scheelite-type BaWO4 [I41/a]; HSE06 hybrid DFT; calculated min. direct gap 6.39 eV
1T-GeS2 [P-3m1]; r2SCAN+rVV10; elastic shear modulus 28 GPa; modulus of elasticity in tension 68 GPa [measured: GeS2 (amorphous): shear modulus = 6.06 GPa (glass, listed for glass transition range), Young's modulus = 20 GPa]